NbFe3Ga2 in P-3m1 by MACE-MPA-0 (machine-learned potential) -> volume per atom 13.1 Å³/atom
Au12In3Sb in Fmm2 by PBEsol -> volume per atom 18.2 Å³/atom
RbLi2YCl6 in R-3, neutral v_Li center, 40-atom supercell, referenced to the pure elements by PET-OMat-S (machine-learned potential) -> E_f 3.50 eV
LaLuNb2O8 in P2 by HSE06 -> lattice constant a 5.164 Å, lattice parameter b 5.571 Å, unit-cell parameter c 5.360 Å